Simulation summary

## Ga2TeS4 (I4/m), Te vacancy, in the growth that favours it most
r²SCAN+rVV10 with HSE06 band edges results
remark: further charges may be stable
defect formation energy at mid-gap: 0.45 eV

## trigonal O6 Sb1 Sc1 Ti1 (P-31c), Zr_Sc, under the most favorable growth conditions for the defect
r²SCAN with HSE06 band edges results
defect formation energy at mid-gap: -0.67 eV

## α-Si3N4 (P31c), P on Si's site, site 6c at 0.09 0.83 0.29, in the growth that favours it most
r²SCAN with HSE06 band edges results
remark: further charges may be stable
defect formation energy at mid-gap: 1.33 eV

## 2-MnP4, S_P, Wyckoff position 2i (0.24, 0.83, 0.12), at the chemical potential limit that most favours the defect
r²SCAN with HSE06 band edges results
defect formation energy at mid-gap: 1.02 eV

## monoclinic Ag1 Ba1 Sc1 Se3 (P21/m), F_Se, Wyck. 2e, frac. coords 0.54 0.25 0.36, defect's lowest-energy growth limit
r²SCAN+rVV10 with HSE06 band edges results
defect formation energy at mid-gap: 1.57 eV

## CaAl2Si2-type BaMg2As2, v_Mg, under the most favorable growth conditions for the defect
r²SCAN+rVV10 with HSE06 band edges results
defect formation energy at mid-gap: 1.68 eV

## monoclinic Al4 P6 S18 (C2), F_S, 4c site (0.08, 0.02, 0.76), most favorable growth conditions for this defect
r²SCAN+rVV10 with HSE06 band edges results
remark: further charges may be stable
defect formation energy at mid-gap: 1.34 eV

## β-CaB4O7, v_O, Wyckoff position 2a at (0, 0.78, 0.6), chemical potentials most favourable to the defect
r²SCAN with HSE06 band edges results
defect formation energy at mid-gap: 2.43 eV